DFT results

PET-OMat-S (machine-learned potential) predicts that rhombohedral In$_{5}$NP$_{3}$As (space group No. 160) has a shear modulus (Hill average) of 29.61 GPa, a Young's modulus (Hill average) of 76.46 GPa, an elastic constant C11 of 102.0 GPa, an elastic constant C12 of 41.11 GPa, an elastic constant C13 of 34.62 GPa and an elastic constant C33 of 125.7 GPa.
optB88-vdW predicts that Ge substituting for C (next to 4 Si) in Ta2TiSi2C5 (space group P3m1) (1 in 15) has a density of states within about 0.4 eV of the Fermi level of 0.314 states/eV per atom.
DFT-HSE06 gives monoclinic barium molybdenum oxide Ba$_{3}$MoO$_{6}$ (space group No. 12) a theoretical widest gap near the Fermi level of 3.312 eV and a theoretical gap between filled and empty levels of 3.312 eV.
DFT-PBEsol predicts that the (010) monoclinic silver bismuth telluride Ag$_{5}$BiTe$_{6}$ surface (space group No. 12) (film thickness 6.2 Å) has a surface energy of 0.54 J/m².